Computed values

When MoN2 [P-6m2] is calculated with HSE, the computed largest Eg near the Fermi energy is 1.260 eV and the computed gap between the highest occupied and lowest unoccupied levels is 1.260 eV.
When AgAl3In2Se8 [P-4, tetragonal] is calculated with r²SCAN, the V/N is 26.6 Å³ per atom.
When a neutral oxygen vacancy (site 1 of 4) in Cs2O13V5 [I4mm, tetragonal] (40-atom supercell) is calculated with GGA-PBEsol (remark: doubtful: the moment doesn't fit the electron count, so bands are partly filled on this k-mesh), the total spin magnetic moment of the cell is 3.525 Bohr magnetons and the maximum local spin moment is 1.507 Bohr magnetons.
When the HfIn3Pd4(1 0 0) surface [I4/mmm, tetragonal] (9.3 Å slab) is calculated with HSE, the density of electronic states g(E) within roughly 0.2 eV on either side of the Fermi level is 0.367 states/eV per atom.
We ran HSE06+D3(BJ) on Te substituting for Pt in 1T-PtSe2 [P-3m1] (1 in 9) and found that its density of electronic states g(E) within roughly 0.4 eV on either side of the Fermi level is 0.101 states/eV per atom.
When a neutral hafnium vacancy (11-fold site) in Hf6NbSn2 [P31m, trigonal] (pure-element reservoirs, 27-atom supercell) is calculated with MACE-MPA-0 (machine-learned potential) (remark: doubtful: it relaxed to a cell whose proportions differ from the given one's by over 8%), the defect formation energy is 2.30 eV.
We ran r²SCAN on nickel at the gold position in AuMg2Sn [P4/mmm, tetragonal] (on 1 of 8 sublattice sites) and found that its substitution energy is 1.15 eV.
We ran r²SCAN on carbon at the nitrogen position (site 6 of 6) in BaN3W [P1, triclinic] (16.7% C-doped) and found that its total spin magnetic moment of the cell is 1 Bohr magnetons and its maximum local spin moment is 0.122 Bohr magnetons.
We ran GGA-PBEsol on Ti substituting for In in In2GeSiO7 [Cm] (1 in 6) and found that its substitution energy is -3.06 eV.
When a neutral sulfur vacancy (site 1 of 7) in Mo3S7TaTe [P3m1, trigonal] (pure-element reservoirs, 36-atom supercell) is calculated with PET-OMat-S (machine-learned potential) (remark: doubtful: it includes the strain energy of another functional's geometry), the defect formation energy is 3.13 eV.
We ran r²SCAN on cobalt at the iridium position (next to 6 Gd and 3 In) in GdInIr [P31m, trigonal] (on 1 of 9 sublattice sites) (remark: doubtful) and found that its density of electronic states g(E) within roughly 0.4 eV on either side of the Fermi level is 0.659 states/eV per atom, its spin polarisation in the vicinity of the Fermi level is 13.35 %, its total spin magnetic moment of the cell is 64.08 Bohr magnetons and its maximum local spin moment is 7.163 Bohr magnetons.
We ran r²SCAN+D3(BJ) on a neutral Zr vacancy (site 1 of 2) in Zr2TiMo3N6 [P312] (36-atom cell, from the pure elements) and found that its defect formation energy is 3.15 eV.
We ran B3PW91 on tellurium at the iodine position in IO6RbSr2 [R-3, rhombohedral] (on 1 of 4 sublattice sites) and found that its computed largest Eg near the Fermi energy is 3.422 eV, its computed gap between the highest occupied and lowest unoccupied levels is 1.163 eV, its total spin magnetic moment of the cell is 1 Bohr magnetons and its maximum local spin moment is 0.151 Bohr magnetons.
When the (010) surface of La2RhSn4 [Amm2] (11.5 Å film) is calculated with HISS (remark: doubtful: the cell's symmetry or starting geometry may have kept it from a lower structure), the work function Φ is 3.77 eV.
When the Ge2Zn2Zr(0 0 1) surface [Cmcm, orthorhombic] (7.6 Å slab) is calculated with r²SCAN+SOC (remark: doubtful: it includes the strain energy of another functional's geometry), the γ_surf is 1.27 J m⁻².
We ran HSE on the (10-11) surface of LaY4Al2 [R-3m] (13.5 Å film) and found that its computed band gap is 0.00 eV.
We ran vdW-DF-C09 on HfTi3C2N2 [P4mm] (remark: doubtful: it includes the strain energy of another functional's geometry) and found that its formation energy per atom is -1.62 eV atom⁻¹.
When Ni5Co6 [C2/m] is calculated with MACE-MPA-0 (machine-learned potential), the V/N is 10.9 Å³ per atom.
We ran BEEF-vdW on NiZn3Zr2 [P6_3/mmc, hexagonal] (remark: doubtful: it includes the strain energy of another functional's geometry) and found that its formation energy per atom is -0.29 eV atom⁻¹.
When the MoNi2(11-20) surface [P6/mmm, hexagonal] (10.1 Å slab) is calculated with HSE (remark: doubtful: it includes the strain energy of another functional's geometry), the γ_surf is 2.84 J m⁻².
We ran r²SCAN+rVV10 on the CaNi4Sn6(0 0 1) surface [I-42m, tetragonal] (14.0 Å slab) and found that its γ_surf is 0.66 J m⁻².
We ran GGA-PBEsol on the Al2Ba2Pt(11-20) surface [R-3m, rhombohedral] (6.4 Å slab) and found that its γ_surf is 0.72 J m⁻².
When Ba2FN [R-3m, rhombohedral] is calculated with HSE03, the computed Eg^dir is 1.697 eV.
We ran r²SCAN on a neutral strontium vacancy in O8Ru3Sr2 [C2/m, monoclinic] (26-atom supercell) (remark: doubtful) and found that its mean outward relaxation of the nearest neighbours around the defect is 0.104 angstrom and its largest displacement of a host atom is 0.169 angstrom.
We ran HSE on the (010) surface of Tl5Cl3Br2 [C2/m] (4.4 Å film) and found that its computed band gap is 4.33 eV.
We ran GGA-PBEsol on a (111)-oriented film of Ag3In8Zn (≈11-Å-thick layer) and found that its work function Φ is 4.06 eV.
We ran BEEF-vdW on As2FeZr [P4/nmm, tetragonal] and found that its density of electronic states g(E) within roughly 0.4 eV on either side of the Fermi level is 0.604 states/eV per atom.
When cobalt at the tantalum position in AlCTa2 MAX phase (on 1 of 16 sublattice sites) is calculated with optB86b-vdW (remark: doubtful: it includes the strain energy of another functional's geometry), the substitution energy is 2.07 eV.
When the CoPd5(1 0 0) surface [Cmmm, orthorhombic] (5.7 Å slab) is calculated with HSE, the work function Φ is 4.86 eV.
When Mo substituting for Fe in CaFeNiSi2 [I-4m2] (1 in 5) is calculated with r²SCAN, the density of electronic states g(E) within roughly 0.4 eV on either side of the Fermi level is 0.496 states/eV per atom.
We ran optB88-vdW on the (1 1 0) surface plane of NbO (niobium monoxide) [Pm-3m, cubic] (6.9 Å slab) (remark: doubtful: it includes the strain energy of another functional's geometry) and found that its γ_surf is 2.75 J m⁻².
We ran optPBE-vdW on Ni7Pd [R-3m, rhombohedral] and found that its density of electronic states g(E) within roughly 0.2 eV on either side of the Fermi level is 1.645 states/eV per atom, its spin polarisation in the vicinity of the Fermi level is -78.17 % and its maximum local spin moment is 0.661 Bohr magnetons.